Simulation summary

Crystal & Symmetry & System & Functional & Calculated energy band gap [eV] \\
\hline
tetragonal Ni$_{3}$Fe & P4/mmm & (1 1 0) slab, film thickness 5.2 Å & HSE06 & 0.00 \\
trigonal Ir$_{2}$Rh & P-3m1 & (0001) slab, film thickness 19.8 Å & r²SCAN & 0.00 \\
YPt2Sn & P63/mmc & - & HISS & 0.00 \\
rhombohedral CdIn$_{4}$As$_{4}$Se & R3m & (11-20) slab, film thickness 8.6 Å & GGA-PBEsol & 0.88 \\